Calculated properties

compound & symmetry & system & theory & out-of-plane strain ε⊥ for the (0001) orientation [%] \\
\hline
TiNb3Ru8Al4 & R-3m & +2.4% biaxial strain in the (0001) plane & DFT-PBEsol & -1.827 \\
BN (boron nitride) & P-6m2, No. 187 & +3% biaxial strain parallel to (0001) & rev-vdW-DF2 & 0.014 \\
ordered EuGa0.5Al1.5 & R-3m, No. 166 & -1.5% biaxial strain parallel to (0001) & DFT-PBEsol & 0.806 \\
MoN (molybdenum mononitride) & P63/mmc, No. 194 & -2% biaxial strain parallel to (0001) & DFT-PBEsol & 1.074 \\
Li2TaAsO6 & R3, No. 146 & +2.4% biaxial strain parallel to (0001) & DFT-PBE & -1.497 \\
ordered ZnS0.75Se0.25 & P3m1, No. 156 & +1.5% biaxial strain parallel to (0001) & DFT-PBEsol & -0.930 \\
Ti3NbN4 & R-3m, No. 166 & +4.5% biaxial strain parallel to (0001) & DFT-PBEsol & -3.622 \\
Ge2SbScTe5 & P3m1, No. 156 & +3.6% biaxial strain parallel to (0001) & rVV10 & -2.923 \\
TiWN2 & P-6m2, No. 187 & +1% biaxial strain parallel to (0001) & DFT-PBEsol & -0.645 \\
ordered InSb0.25As0.75 & P3m1, No. 156 & -1.6% biaxial strain parallel to (0001) & DFT-PBEsol & 0.958 \\
ScInN2 & R-3m & +1% biaxial strain in the (0001) plane & DFT-PBEsol & -0.568 \\
W5Ge3 & P63/mcm, No. 193 & +2.25% biaxial strain parallel to (0001) & DFT-PBEsol & -1.652 \\
ordered Ta0.5Nb0.5WS2Se2 & P-6m2, No. 187 & -1.6% biaxial strain parallel to (0001) & PBE+D3(BJ) & 0.349 \\
Mo3C2P & R32, No. 155 & +1% biaxial strain parallel to (0001) & DFT-PBE & -0.573 \\
TaWS2Se2 & P3m1, No. 156 & -0.8% biaxial strain parallel to (0001) & PBE+D3(BJ) & 0.216 \\
Nb2WMoS8 & P3m1 & +1% biaxial strain in the (0001) plane & r2SCAN+D3(BJ) & -0.282 \\
MgCd3Hg3Te7 & R3m & -1% biaxial strain in the (0001) plane & DFT-PBEsol & 0.847 \\
GeSb2Se4 & R-3m, No. 166 & -0.75% biaxial strain parallel to (0001) & DFT-PBEsol & 1.242 \\
Sc5Ga2N7 & R-3m, No. 166 & +1.5% biaxial strain parallel to (0001) & DFT-PBE & -0.653 \\
Nb2CAs MAX phase & - & +0.75% biaxial strain parallel to (0001) & DFT-r2SCAN & -0.597 \\
Sc2GaN3 & P-3m1, No. 164 & -1.5% biaxial strain parallel to (0001) & DFT-PBE & 0.662 \\
ordered WS0.75Se1.25 & P3m1, No. 156 & -2% biaxial strain parallel to (0001) & PBE+D3(BJ) & 0.741 \\
Ti3Ta3Ru4Cu2 & P-3m1, No. 164 & +1.2% biaxial strain parallel to (0001) & DFT-r2SCAN & -1.065 \\
ScCu2GaO4 & P-3m1, No. 164 & +1.5% biaxial strain parallel to (0001) & DFT-PBE & -0.712 \\